alpha-quartz silica, Zr_{Si}–V_{O} center, charge +1, spin 1/2, about C1 symmetry, nucleus: O with 2 Si at 1.59 to 1.65 Å, 1.59 Å from the atom with the most spin; DD-PBE0 on HSE06 geometries (remark: this charge is never the stable one); ¹⁷O isotropic hyperfine coupling constant -64.6 MHz; oxygen-17 anisotropic hyperfine constant b, defined by A∥ = a + 2b -12.3 MHz; electric quadrupole interaction constant eQV_zz/h of O-17 -5.29 MHz; atomic spin population (Voronoi partitioning) 0.076 electrons
Hf-substituted anatase TiO2 (1 Hf on Ti sites per 8 formula units), biaxially strained (101) film, ε = +2%, space group P1; r2SCAN+rVV10 (remark: not checked against measurements); average length of the bonds to titanium 1.957 Å; minimum Ti bond distance d_min 1.881 Å; effective coordination number (ECoN) of Ti 5.9; maximum displacement of titanium atoms from their ideal sites 0.10 Å; average length of the bonds to hafnium 2.059 Å; minimum Hf bond distance d_min 2.022 Å
amorphous InGaZnO4, O atom (bonded to 1 In, 1 Ga and 2 Zn; 3.56 Å from the defect) at an O vacancy holding one H (charge -1; as H on metal; the missing O was bonded to 3 In; nearest metals In at 1.9 Å, In at 2.0 Å, In at 2.2 Å, Zn at 3.0 Å and In at 3.1 Å); LAK on r2SCAN geometries (remark: such values missed their lab check; a learned potential made the glass; it may ionize in a larger cell; metals trap two of the electrons, and in HSE06 such forms are almost never as stable as charge +1; the sign means little, as η is near 1); NQCC C_Q for ¹⁷O 1.11 MHz
amorphous mixed oxide of indium, gallium and zinc in the atomic proportions 1:2:1, O atom (bonded to 3 Ga; to 1 In and 2 Ga without the defect; 3.93 Å from the defect) at an O vacancy (charge 0; the missing O was bonded to 3 In and 1 Ga; nearest metals In at 1.3 Å, Ga at 2.0 Å, In at 2.4 Å, In at 2.5 Å and Zn at 3.1 Å); r2SCAN (remark: not checked against measurements; a learned potential made the glass; with the core hole its sign may differ); O 1s binding energy shift in the initial-state approximation, relative to the O mean in the pristine film 0.02 eV; O 1s binding energy shift without final-state effects, relative to the same atom in the absence of the defect -0.17 eV
a parallel bilayer of MoS2 sliding from AbA BcB to AbA CaC stacking, under a vertical pressure of 1 GPa, sites lettered from the bottom, anions in capitals; LDA (remark: not checked against measurements); second-order 2D elastic constant C11 of a single sheet 146.7 N/m; second-order 2D elastic constant C12 of a single sheet 33.5 N/m
isolated slab with 6 metal-atom layers built from bulk P21/c ZrO2 in the (100) orientation, 2 N substituted for 3 O, 1× per 28 Å² surface cell on each side; LDA on r2SCAN+rVV10 geometries (remark: not checked against measurements); surface formation energy (mean of both faces, relative to the crystal and free NH3 and H2O at 0 K) 4.58 J/m^2; energy with respect to the bulk monoclinic (P21/c) phase and isolated NH3 and H2O molecules at 0 K 1318.9 meV per cation; formation energy from the clean slab per 2 N substituted for 3 O (NH3 consumed, H2O released, negative if exothermic) 4.771 eV; absolute difference in E_vac between the top and bottom surfaces 0.00 eV
gaseous TeCl(NEtMe), name: chloro(ethylmethylamido)tellurium; binary-encounter-Bethe (BEB) theory on Hartree-Fock orbitals with an ωB97M-V threshold (remark: not checked against measurements); maximum total electron ionization cross section σ_max 18.0 Å²; peak position of the electron-impact ionization cross section 69 eV
corundum (alumina), V_{O}–H_{i} center, charge +1, atom: O with 4 Al at 1.87 to 1.96 Å, 2.5 Å from the defect; r2SCAN (remark: the H fills the vacancy); ground-state Bader charge of O -1.68 e; Δq_Bader(O) relative to the pristine bulk -0.01 e
Os in P63/mmc; PBEsol on rescaled r2SCAN geometries (remark: not checked against measurements); bulk ballistic G/A along [1-100] (T = 300 K) 1.14 ×10¹⁵ S/m²
otherwise H-terminated Si(001)-(2×1) with rebonded SB steps, reaction Si2H6(g) → Si2H5* + H* (dissociative adsorption) at two neighbouring rebonded atoms at a step's foot (bare Si and bare Si), surface cell area 4.73 nm²; r2SCAN+rVV10; d(Si–Si) at the TS (bond formed) 3.04 Å; transition-state interatomic distance of the H–Si bond made in the reaction 2.10 Å; transition-state interatomic distance of the Si–H bond broken in the reaction 1.56 Å; lower bound on the imaginary frequency of the transition state 253 1/cm
isolated neutral Y–Os atom pair, CM-frame energies, classical scattering off the repulsive wall of the lowest electronic state found; scalar-relativistic r2SCAN (remark: not checked against measurements); σMT(E = 100 eV) 4.77 Å²; σMT(E = 300 eV) 3.23 Å²; σMT(E = 1000 eV) 1.90 Å²; σMT(E = 3000 eV) 1.06 Å²
elementary step cyclo[CCHCHCH(O)CHCH]* + O* -> cyclo[CCCHCH(O)CHCH]* + OH* on the Ru(10-15) surface; harmonic transition-state theory on rev-vdW-DF2 (remark: this method missed its lab check on barriers); log10 of the site-normalized forward rate constant in s⁻¹ at unit coverages, 200 °C -1.9; log10 of the site-normalized forward rate constant in s⁻¹ at unit coverages, 300 °C 0.8; log10 of the site-normalized forward rate constant in s⁻¹ at unit coverages, 400 °C 2.7; base-10 logarithm of the per-site reverse rate constant in s⁻¹ at 300 °C and unit coverages 2.8
beryllium selenide in #216, coherent twin boundary on (111), rotation twin; r2SCAN; dilatation normal to the fault plane 0.017 Å; potential energy offset for electrons across the fault, cation-face side minus anion-face side -0.005 eV
β-Si3N4(0001) with 6.0 OH and 6.0 NH per nm², reaction O-H* + Hf(MeCp)2Me(OMe) → O-Hf(MeCp)2(OMe)* + CH4 (Hf(MeCp)2Me(OMe) = methoxo(methyl)bis(methylcyclopentadienyl)hafnium), 1.50 nm² cell, gas at 10 Pa; transition-state theory on rev-vdW-DF2//r2SCAN+rVV10 (remark: this method missed its lab check on sticking probabilities; a lower path may exist; the slab has a lower form; with estimated vibrations); log10 of the site-normalised net rate (s⁻¹) at 150 °C, parallel reactions not considered 0.2; log10 of the site-normalised net rate (s⁻¹) at 250 °C, parallel reactions not considered -0.2; log10 of the site-normalised net rate (s⁻¹) at 350 °C, parallel reactions not considered -0.4; log10 of the site-normalised net rate (s⁻¹) at 450 °C, parallel reactions not considered -0.5
zinc-blende ZnSe in F-43m, interstitial C; r2SCAN (remark: the spin is unsure; a lower state may be missing); no. of unpaired e⁻ (charge +2) 0.0; no. of unpaired e⁻ (charge +1) 1; no. of unpaired e⁻ (charge -1) 1; local magnetic moment on the C atom in charge state +1, within its PAW sphere 0.17 μB; local magnetic moment on the C atom in charge state -1, within its PAW sphere 0.40 μB
bare Mo(110), reaction MoO2Cl2 → MoOCl2* + O* at a full inhibitor layer of acetic acid (bound by AcOH → C2H3O* + O* + ½ H2; 3.9 per nm²), 1.54 nm² cell, gas at 10 Pa; transition-state theory on rev-vdW-DF2//r2SCAN+rVV10 (remark: not checked against measurements; its electronic state is in doubt; the product can fall back, so it assumes a further step that takes 1 s; with estimated vibrations); log10 of the site-normalised net rate (s⁻¹) at 250 °C, parallel reactions not considered 3.9; log10 of the site-normalised net rate (s⁻¹) at 400 °C, parallel reactions not considered 1.2; log10 of the site-normalised net rate (s⁻¹) at 550 °C, parallel reactions not considered -1.6